the reaction CH3CH2CH2C* → CH3CH2CHC* + H* on Ru(10-15) / RPBE//rev-vdW-DF2 (remark: not checked against measurements) / reaction energy (each species adsorbed separately) -0.34 eV
MoCl5* → MoCl4* + Cl* on Mo(110) precovered with 7.1 CH3/nm², 1.12 nm² cell / optB88-vdW//rev-vdW-DF2 (remark: the same calculation in rev-vdW-DF2 missed its lab check on clean surfaces' barriers; the layer rearranges into a higher form than its reference, and a lower one may exist; the clean surface's value is doubtful) / energy of the transition state less that on the clean surface, both relative to the gas 4.73 eV
hexagonal Nb3Se4 (space group P63/m), r2SCAN structure / HSE06 + Boltzmann transport with a constant mean free path (remark: the same calculation in r2SCAN missed its lab check; the mean Hall coefficient's sign depends on the scattering that is assumed; so anisotropic that a polycrystal's value can lie far from the mean; numerically unsure, as it hardly conducts in one direction) / apparent carrier density from the size of the mean Hall coefficient at 295 K 0.234 ×10²² cm⁻³
Al adatom on Al-terminated L12 Al3Zr(110), ideal cut, lowest-energy termination / GGA-PBEsol (remark: not checked against measurements) / effective formation energy (against the bulk, stoichiometric crystal at 300 °C) 0.47 eV